Computed values

W2S2SeTe (space group P3m1), neutral S vacancy (site 1 of 4), 36-atom cell by r2SCAN+rVV10 => mean outward shift of the defect site's first shell of neighbours -0.005 Å, largest shift of a host atom 0.078 Å
Na2BSO4F3 (space group P-1), nitrogen-on-oxygen substitution (site 2 of 4), 12.5% N doping by HISS => calculated gap between filled and empty levels 4.319 eV, net spin moment of the cell 1 μB, largest spin moment on one atom 0.541 μB
Co5Te6 (10-11) (space group R-3), 5.4 Å thick film by SG4 (remark: doubtful: it includes the strain energy of another functional's geometry) => surface energy 0.6 J/m²
Sr2Ca2SbBiO (1 0 0) (space group I4mm), 9.5 Å thick film by HISS+SOC => calculated smallest direct gap 0.290 eV
Ti4SnN2O (11-20) (space group P-6m2), 7.6 Å thick film by HSE06 hybrid DFT => work function 3.4 eV
Au4Ag (space group C2/m) by DFT (PBEsol) => formation energy 0.0 eV per atom
NbCrN (space group P4/nmm), (101) surface, 11.1 Å film by HSE06 hybrid DFT (remark: doubtful: it includes the strain energy of another functional's geometry) => surface energy 3.8 J/m²
shandite Ni3Pb2S2, zinc-on-nickel substitution, 1 of 12 replaced by MACE-MPA-0 (machine-learned potential) => substitution energy 1.1 eV